Co4Se4BrCl3 in P1 / rev-vdW-DF2 (remark: doubtful: it includes the strain energy of another functional's geometry) / enthalpy of mixing ΔH_mix from the C2/m end members CoSeBr and CoSeCl: 1.854 meV atom⁻¹